Calculated properties

Compound  Space group  Method  Remark  Result
R-3m TlSbTe2(11-20) on P63/mmc MoTe2(0001)  -  r2SCAN+rVV10  -  ideal work of separation (W_sep) 0.314 J m⁻²; d_min (film–substrate) 3.45 angstrom; interfacial dipole shift -0.0784 eV
R-3c Al2O3(0001) on Fm-3m GeTe(111)  -  r2SCAN+rVV10  -  ideal work of separation (W_sep) 0.568 J m⁻²; d_min (film–substrate) 2.05 angstrom; interfacial dipole shift -0.0368 eV
Fm-3m Al(111) on F-43m BeS(100), fit 2  -  r2SCAN+rVV10  -  d_min (film–substrate) 2.46 angstrom; interfacial dipole shift -0.425 eV
Fm-3m LiCl(100) on P2/c InNbO4(010)  -  r2SCAN+rVV10 with HSE06 band edges  -  VBO (film − the substrate) 0.0232 eV; CBO (film − the substrate) 3.05 eV
triiron silicide (111) (Fm-3m) on an alumina (0001) (R-3c) substrate  -  r2SCAN+rVV10  this method failed a lab check: work of separation  ideal work of separation (W_sep) 1.86 J m⁻²
barium cerate (010) (Pnma) on a Cu2ZnSiTe4 (001) (I-42m) substrate  -  r2SCAN+rVV10  -  ideal work of separation (W_sep) 0.864 J m⁻²; d_min (film–substrate) 1.89 angstrom; interfacial dipole shift -2.09 eV
Ag(001) on Al2O3(01−12) (corundum structure)  -  r2SCAN+rVV10  -  interfacial distance 2.26 angstrom
zirconia (100) (P4_2/nmc) on a palladium sulfide (101) (P4_2/m) substrate  -  r2SCAN+rVV10  -  ideal work of separation (W_sep) 1.18 J m⁻²; d_min (film–substrate) 2.05 angstrom; interfacial dipole shift -0.979 eV
Cu2SnTe3 (010) (Imm2) on an indium arsenide (110) (F-43m) substrate  -  r2SCAN+rVV10  -  d_min (film–substrate) 2.35 angstrom; interfacial dipole shift -0.299 eV
lanthanum lutetium oxide (100) (Pnma) covered by titanium cobalt antimonide (110) (F-43m)  -  r2SCAN+rVV10 with HSE06 band edges  -  VBO (film − the substrate) 3.08 eV; CBO (film − the substrate) -2.08 eV
Cu2HgSiTe4 (001) (I-42m) on a germanium (100) (Fd-3m) substrate  -  r2SCAN+rVV10  -  ideal work of separation (W_sep) 0.852 J m⁻²; d_min (film–substrate) 2.34 angstrom; interfacial dipole shift -0.281 eV
scandium (0001)/anti-CdI2-type tantalum hemicarbide (01−12) stack  -  r2SCAN+rVV10  -  separation work 3.68 J m⁻²; effective work of adhesion min(W_sep, 2γ_metal) 3.00 J m⁻²; Young contact angle θY 0 deg; interfacial distance 1.77 angstrom
zinc (0001)/anti-CdI2-type tantalum hemicarbide (01−11) stack  -  r2SCAN+rVV10  -  separation work 2.37 J m⁻²; effective work of adhesion min(W_sep, 2γ_metal) 1.15 J m⁻²; Young contact angle θY 0 deg; interfacial distance 2.09 angstrom
4H-SiC channel with an a-Mg2Y2O5 dielectric  -  r2SCAN with hybrid band edges  a learned potential made the glass  hole barrier height 2.53 eV
magnesium aluminate (110) (Fd-3m) covered by calcium stannate (001) (Pnma)  -  r2SCAN+rVV10 with HSE06 band edges  -  VBO (film − the substrate) 0.258 eV; CBO (film − the substrate) -2.80 eV
indium arsenide–Al0.3125Ga0.6875Sb heterointerface grown on AlSb(110)  -  HSE06 + SOC  -  CBO (second layer − the first layer) 1.18 eV; VBO (first layer − the second layer) -0.445 eV; theoretical bandgap of the first layer 0.135 eV; theoretical bandgap of the second layer 0.867 eV
P63/mmc BaAgSb(10-10) on Fm-3m BaSe(100)  -  r2SCAN+rVV10 with HSE06 band edges  -  VBO (film − the substrate) 1.99 eV; CBO (film − the substrate) -0.325 eV
RbDyO2 (0001) (R-3m) covered by zirconia (001) (P4_2/nmc)  -  r2SCAN+rVV10 with HSE06 band edges  4f levels left out  VBO (film − the substrate) -4.65 eV; CBO (film − the substrate) -3.99 eV
bismuth oxyfluoride (001) (P4/nmm) covered by molybdenum trioxide (100) (Pnma)  -  r2SCAN+rVV10 with HSE06 band edges  -  VBO (film − the substrate) -1.80 eV; CBO (film − the substrate) -2.80 eV
tetragonal InZr2Sc  I4/mmm, No. 139  DFT (r2SCAN)  -  largest local moment 0.26 Bohr magnetons; saturation magnetization 0.00 T; magnitude of the spin polarisation P at the Fermi energy 0.00 %; lowest energy among non-FM spin configurations, referenced to FM -14 meV per magnetic atom
gallium in contact with In2AsP (110)  -  DFT (r2SCAN)  -  specific interfacial energy 0.502 J m⁻²
zinc selenide (110) (F-43m) on a calcium stannate (01-12) (R-3) substrate, fit 2  -  r2SCAN+rVV10  -  ideal work of separation (W_sep) 0.891 J m⁻²; d_min (film–substrate) 1.94 angstrom; interfacial dipole shift 0.978 eV
aluminum nitride (10-10) (P6_3mc) covered by calcium metaantimonate (11-20) (P-31m)  -  r2SCAN+rVV10 with HSE06 band edges  -  VBO (film − the substrate) -1.43 eV; CBO (film − the substrate) -2.27 eV
nickel monoaluminide (110)/anti-CdI2-type diniobium carbide (01−11) stack  -  r2SCAN+rVV10  -  separation work 3.30 J m⁻²; effective work of adhesion min(W_sep, 2γ_metal) 3.30 J m⁻²; Young contact angle θY 49.5 deg; interfacial distance 2.05 angstrom